Q: What does PBEsol give for a W monomer at a close-packed step on Ta(110) (remark: the same calculation in r2SCAN+rVV10 missed its lab check on barriers)?
A: The upper-terrace surface diffusion activation energy, hop mechanism is 0.735 eV, the energy barrier for hops parallel to the step, at its lower edge is 0.682 eV, the step-down diffusion barrier via the hopping mechanism, relative to the upper-edge site is 2.482 eV, the additional step-edge barrier for hopping down, taken as descent saddle energy minus terrace saddle energy is 1.604 eV, the descent saddle-point energy for the exchange mechanism, relative to the upper-edge adsorption site is 0.295 eV and the Ehrlich–Schwoebel barrier for exchange (step-descent saddle energy minus terrace saddle energy) is -0.583 eV.

Q: What does RPBE give for a single Rh adatom at an A step (with a square microfacet) of Pt(111) (remark: the same calculation in r2SCAN+rVV10 missed its lab check on barriers; functionals disagree on its spin)?
A: The upper-terrace surface diffusion activation energy, hop mechanism is 0.192 eV, the energy barrier for hops parallel to the step, at its lower edge is 0.778 eV, the step-down diffusion barrier via the hopping mechanism, relative to the upper-edge site is 0.489 eV, the additional step-edge barrier for hopping down, taken as descent saddle energy minus terrace saddle energy is 0.074 eV, the descent saddle-point energy for the exchange mechanism, relative to the upper-edge adsorption site is 0.203 eV and the Ehrlich–Schwoebel barrier for exchange (step-descent saddle energy minus terrace saddle energy) is -0.213 eV.

Q: What does r2SCAN+rVV10 give for Sb/Ti(0001) (single adatom, B step, triangular microfacet) (remark: this method missed its lab check on barriers)?
A: The upper-terrace surface diffusion activation energy, hop mechanism is 0.112 eV, the energy barrier for hops parallel to the step, at its lower edge is 0.280 eV, the step-down diffusion barrier via the hopping mechanism, relative to the upper-edge site is 1.012 eV, the additional step-edge barrier for hopping down, taken as descent saddle energy minus terrace saddle energy is 0.720 eV, the descent saddle-point energy for the exchange mechanism, relative to the upper-edge adsorption site is 0.170 eV and the Ehrlich–Schwoebel barrier for exchange (step-descent saddle energy minus terrace saddle energy) is -0.122 eV.

Q: What does PBEsol give for a single Al adatom at a close-packed step of Au(100) (remark: the same calculation in r2SCAN+rVV10 missed its lab check on barriers)?
A: The upper-terrace surface diffusion activation energy, hop mechanism is 1.009 eV, the energy barrier for hops parallel to the step, at its lower edge is 0.679 eV, the step-down diffusion barrier via the hopping mechanism, relative to the upper-edge site is 1.068 eV, the additional step-edge barrier for hopping down, taken as descent saddle energy minus terrace saddle energy is 0.119 eV, the descent saddle-point energy for the exchange mechanism, relative to the upper-edge adsorption site is 0.364 eV and the Ehrlich–Schwoebel barrier for exchange (step-descent saddle energy minus terrace saddle energy) is -0.585 eV.

Q: What does r2SCAN+rVV10 give for a single Cu adatom at a close-packed step of V(110) (remark: this method missed its lab check on barriers; the program warned about an electronic state)?
A: The upper-terrace surface diffusion activation energy, hop mechanism is 0.290 eV, the step-down diffusion barrier via the hopping mechanism, relative to the upper-edge site is 1.022 eV, the additional step-edge barrier for hopping down, taken as descent saddle energy minus terrace saddle energy is 0.905 eV, the descent saddle-point energy for the exchange mechanism, relative to the upper-edge adsorption site is 0.386 eV and the Ehrlich–Schwoebel barrier for exchange (step-descent saddle energy minus terrace saddle energy) is 0.268 eV.

Task: estimate the RPBE result for a Hf monomer at a close-packed step on Mo(110) (remark: the same calculation in r2SCAN+rVV10 missed its lab check on barriers).
Answer: upper-terrace surface diffusion activation energy, hop mechanism 0.322 eV, energy barrier for hops parallel to the step, at its lower edge 0.496 eV, step-down diffusion barrier via the hopping mechanism, relative to the upper-edge site 1.369 eV, additional step-edge barrier for hopping down, taken as descent saddle energy minus terrace saddle energy 1.373 eV, descent saddle-point energy for the exchange mechanism, relative to the upper-edge adsorption site 0.909 eV and Ehrlich–Schwoebel barrier for exchange (step-descent saddle energy minus terrace saddle energy) 0.913 eV

Task: estimate the RPBE result for a Rh monomer at a close-packed step on Ag(100) (remark: the same calculation in r2SCAN+rVV10 missed its lab check on barriers; the adatom is metastable, as it's lower once it enters or rearranges the surface).
Answer: upper-terrace surface diffusion activation energy, hop mechanism 0.900 eV, energy barrier for hops parallel to the step, at its lower edge 0.505 eV, step-down diffusion barrier via the hopping mechanism, relative to the upper-edge site 1.082 eV, additional step-edge barrier for hopping down, taken as descent saddle energy minus terrace saddle energy 0.185 eV, descent saddle-point energy for the exchange mechanism, relative to the upper-edge adsorption site 0.276 eV and Ehrlich–Schwoebel barrier for exchange (step-descent saddle energy minus terrace saddle energy) -0.621 eV

Q: What does PBEsol give for Ta/Re(0001) (single adatom, B step, triangular microfacet) (remark: the same calculation in r2SCAN+rVV10 missed its lab check on barriers)?
A: The upper-terrace surface diffusion activation energy, hop mechanism is 0.270 eV, the energy barrier for hops parallel to the step, at its lower edge is 0.338 eV, the step-down diffusion barrier via the hopping mechanism, relative to the upper-edge site is 1.621 eV, the additional step-edge barrier for hopping down, taken as descent saddle energy minus terrace saddle energy is 1.395 eV, the descent saddle-point energy for the exchange mechanism, relative to the upper-edge adsorption site is 0.932 eV and the Ehrlich–Schwoebel barrier for exchange (step-descent saddle energy minus terrace saddle energy) is 0.706 eV.

Task: estimate the PBEsol result for a Rh monomer at a close-packed step on Nb(110) (remark: the same calculation in r2SCAN+rVV10 missed its lab check on barriers).
Answer: upper-terrace surface diffusion activation energy, hop mechanism 0.469 eV, energy barrier for hops parallel to the step, at its lower edge 0.482 eV, step-down diffusion barrier via the hopping mechanism, relative to the upper-edge site 1.347 eV, additional step-edge barrier for hopping down, taken as descent saddle energy minus terrace saddle energy 0.948 eV, descent saddle-point energy for the exchange mechanism, relative to the upper-edge adsorption site 0.538 eV and Ehrlich–Schwoebel barrier for exchange (step-descent saddle energy minus terrace saddle energy) 0.139 eV

Q: What does PBEsol give for W/Ru(0001) (single adatom, B step, triangular microfacet) (remark: the same calculation in r2SCAN+rVV10 missed its lab check on barriers; the adatom is metastable, as it's lower once it enters or rearranges the surface)?
A: The upper-terrace surface diffusion activation energy, hop mechanism is 0.621 eV, the energy barrier for hops parallel to the step, at its lower edge is 0.870 eV, the step-down diffusion barrier via the hopping mechanism, relative to the upper-edge site is 1.218 eV, the additional step-edge barrier for hopping down, taken as descent saddle energy minus terrace saddle energy is 0.793 eV, the descent saddle-point energy for the exchange mechanism, relative to the upper-edge adsorption site is 0.522 eV and the Ehrlich–Schwoebel barrier for exchange (step-descent saddle energy minus terrace saddle energy) is 0.097 eV.

Task: estimate the RPBE result for a single chromium adatom at an A-type step, with its square microfacet, on Rh(111) (remark: the same calculation in r2SCAN+rVV10 missed its lab check on barriers).
Answer: upper-terrace surface diffusion activation energy, hop mechanism 0.117 eV, energy barrier for hops parallel to the step, at its lower edge 0.439 eV, step-down diffusion barrier via the hopping mechanism, relative to the upper-edge site 0.425 eV, additional step-edge barrier for hopping down, taken as descent saddle energy minus terrace saddle energy 0.454 eV, descent saddle-point energy for the exchange mechanism, relative to the upper-edge adsorption site 0.377 eV and Ehrlich–Schwoebel barrier for exchange (step-descent saddle energy minus terrace saddle energy) 0.406 eV